First-principles data

crystal & space group & system & theory & result \\
\hline
MoRh & R$\bar{3}$m, #166 & +2% biaxial (0001) strain at constant perpendicular cell length & WC & density of states within about 0.2 eV of the Fermi level 0.929 states/eV per atom; mean Fermi velocity 5.830 10⁵ m/s \\
LaFePS & P4/nmm, #129 & - & PBE & density of states within about 0.2 eV of the Fermi level 0.547 states/eV per atom \\
RuCo$_{3}$GeSi$_{3}$ & R3, #146 & - & LDA & density of states within about 0.2 eV of the Fermi level 0.713 states/eV per atom; spin polarisation near the Fermi level -18.61 %; largest spin moment on one atom 0.181 μB \\
HfCo$_{2}$PdSi$_{4}$ & Pm, #6 & -1.5% (010) biaxial strain & PW91 & density of states within about 0.2 eV of the Fermi level 0.473 states/eV per atom \\